Simulation summary

compound & space group & method & result \\
\hline
barium titanium nitride (Ba$_5$Ti$_2$N$_6$) & P$\bar{1}$ & HSE06 & calculated least direct gap 2.49 eV; density 5.54 g/cm³; energy above competing phases -38 meV/atom \\
stannite CuZn$_2$GaSe$_4$ & - & r²SCAN & electronic permittivity by r2SCAN 7.62 \\
InSn$_3$ intermetallic & P$\bar{4}$m2 & r²SCAN & bulk modulus 38 GPa \\
tantalum iridium antimonide (Ta$_9$IrSb$_2$) & P$\bar{3}$ & r2SCAN+rVV10 & formation energy -0.23 eV/atom \\
Hf3Ti & P-6m2 & r2SCAN, from the Fermi surface & mean plasma frequency 2.79 eV \\
BP(21$\bar{3}$0) & P6$_3$mc & r2SCAN+rVV10 & surface energy 2.34 J/m2 \\
KBaTiNbO$_6$ & R3m & HSE06 & calculated band gap 3.72 eV \\
NiCo$_2$(AsO$_4$)$_2$ & Cmce & r2SCAN+U & bulk modulus 143 GPa \\